Simulation summary

Lu2Sc3AgSe8 [R3m] / DFT-PBEsol / reciprocal of the direction-averaged inverse hole effective mass 0.644 m0 / G_Hill 14.84 GPa / Young's modulus (Voigt–Reuss–Hill average) 41.29 GPa / C11 84.75 GPa / C12 50.77 GPa
scandium indium nitride ScInN2 [Pmmm, no. 47] / DFT-PBEsol (remark: doubtful: two programs disagree under PBEsol) / reciprocal of the direction-averaged inverse hole effective mass 0.451 m0
BaSiCl6 [Fm-3m, no. 225] / DFT-r2SCAN (remark: doubtful) / reciprocal of the direction-averaged inverse hole effective mass 3.027 m0
CsRbAuBi intermetallic [Ama2, no. 40] / DFT-PBEsol (remark: doubtful) / reciprocal of the direction-averaged inverse hole effective mass 1.381 m0
GaAlBSbP2 [C2, no. 5] / DFT-r2SCAN / reciprocal of the direction-averaged inverse hole effective mass 0.231 m0 / largest normal-mode wavenumber at the simulation cell's Brillouin-zone center 609.7 cm-1 / alloy formation enthalpy from the Imm2 parent compounds GaAlBP3 and GaAlBSb3 84.62 meV per atom
SrMg4SO4 [C2/m, no. 12] / DFT (LDA) (remark: doubtful) / reciprocal of the direction-averaged inverse hole effective mass 0.639 m0
Al2CF2 [P-3m1] / DFT (LDA) (remark: doubtful) / reciprocal of the direction-averaged inverse hole effective mass 0.569 m0
gallium scandium indium nitride GaSc4InN6 [P3m1, no. 156] / DFT-r2SCAN / reciprocal of the direction-averaged inverse hole effective mass 0.516 m0
AuAlSiSe4 [I-4, no. 82] / r2SCAN+D3(BJ)+SOC / reciprocal of the direction-averaged inverse hole effective mass 1.076 m0
Zn8Se3Te5 [P3m1, no. 156] / MGGAC / reciprocal of the direction-averaged inverse hole effective mass 0.378 m0
barium cadmium fluoride BaCdF4 [Cmc2_1, no. 36] / vdW-DF-C09 / reciprocal of the direction-averaged inverse hole effective mass 2.056 m0
Rb2SCl4IBr [I4mm, no. 107] / SOGGA (remark: doubtful) / reciprocal of the direction-averaged inverse hole effective mass 1.135 m0
Y2Si2O7 [Fd-3m] / DFT-r2SCAN / reciprocal of the direction-averaged inverse hole effective mass 1.489 m0
NaYSSe [R3m, no. 160] / DFT (LDA) / reciprocal of the direction-averaged inverse hole effective mass 0.481 m0
Zn4SSe2Te [Amm2, no. 38] / DFT-PBEsol / reciprocal of the direction-averaged inverse hole effective mass 0.216 m0 / G_Hill 28.21 GPa / Young's modulus (Voigt–Reuss–Hill average) 73.55 GPa / VRH Poisson's ratio 0.304 / longitudinal sound velocity v_l (polycrystalline) 4.366 km s⁻¹
W2S3Te [Pm] / rev-vdW-DF2 / reciprocal of the direction-averaged inverse hole effective mass 0.907 m0
Ba2HgSOBr2 [Cm] / DFT-PBEsol / reciprocal of the direction-averaged inverse hole effective mass 1.840 m0 / G_Hill 11.02 GPa / Young's modulus (Voigt–Reuss–Hill average) 28.98 GPa / largest normal-mode wavenumber at the simulation cell's Brillouin-zone center 530.8 cm-1 / VRH Poisson's ratio 0.315 / longitudinal sound velocity v_l (polycrystalline) 2.744 km s⁻¹
CaZrP2O8 [C2/m, no. 12] / DFT-PBEsol (remark: doubtful) / reciprocal of the direction-averaged inverse hole effective mass 3.419 m0
half-Heusler NaZnSb / mTASK / reciprocal of the direction-averaged inverse hole effective mass 0.120 m0
AuInSe2 [P1] / DFT (LDA) / reciprocal of the direction-averaged inverse hole effective mass 1.074 m0
KHBr2 [P6_3/mmc, no. 194] / DFT-r2SCAN / reciprocal of the direction-averaged inverse hole effective mass 1.524 m0
KRbH2I4 [I422] / r2SCAN+D3(BJ)-ATM / reciprocal of the direction-averaged inverse hole effective mass 0.822 m0 / largest normal-mode wavenumber at the simulation cell's Brillouin-zone center 773.4 cm-1 / alloy formation enthalpy from the I4/mcm parent compounds RbHI2 and KHI2 2.481 meV per atom
Mg6NPSb2 [Fm-3m, no. 225] / r2SCAN+rVV10 / reciprocal of the direction-averaged inverse hole effective mass 0.209 m0
CdBe4S4Se [R3m] / DFT-r2SCAN / reciprocal of the direction-averaged inverse hole effective mass 0.522 m0
lithium bismuth fluoride LiBiF4 [I4_1/amd, no. 141] / DFT-PBEsol / reciprocal of the direction-averaged inverse hole effective mass 3.266 m0
LuScCu2O2Te2 [P4mm, no. 99] / DFT-r2SCAN / reciprocal of the direction-averaged inverse hole effective mass 0.450 m0
LiZrPdGa [F-43m] / DFT-r2SCAN / reciprocal of the direction-averaged inverse hole effective mass 0.639 m0
gold iridium sulfide AuIrS2 [R-3m, no. 166] / MGGAC / reciprocal of the direction-averaged inverse hole effective mass 0.678 m0
Na2Li2HfO4 [C2/m] / DFT-PBEsol (remark: doubtful) / reciprocal of the direction-averaged inverse hole effective mass 1.327 m0
SnBr2I2 [C2/c] / PBEsol+D3(BJ) (remark: doubtful) / reciprocal of the direction-averaged inverse hole effective mass 0.662 m0
LiNbPtHg intermetallic [F-43m, no. 216] / DFT-r2SCAN / reciprocal of the direction-averaged inverse hole effective mass 0.284 m0
molybdenum tungsten sulfide Mo3WS12 [P4, no. 75] / TM / reciprocal of the direction-averaged inverse hole effective mass 7.276 m0